Computed values

| Crystal | Symmetry | Theory | Mean atomic volume [Å^3/atom] |
|---|---|---|---|
| tetragonal Sc4InN5 | I4/m, No. 87 | DFT-r2SCAN | 11.6 |
| BaSm2Mn2Sb4 | I-42d | DFT-r2SCAN | 30.0 |
| monoclinic Y2Cu2MgS5 | C2/m, No. 12 | r2SCAN+rVV10 | 18.3 |
| orthorhombic GeNbO4 | Pna2_1, No. 33 | DFT-r2SCAN | 11.8 |